Simulation summary

At the GLLB-SC level, ordered Sr₀.₅Ca₀.₅Ti₂O₅ (P1) ((100) biaxial strain, ε = -3%) shows a calculated energy band gap of 5.25 eV.
At the DFT-r2SCAN level, RuIrO₄ (Cmmm) (+1% strain applied along the [010] axis) shows a calculated energy band gap of 0.00 eV.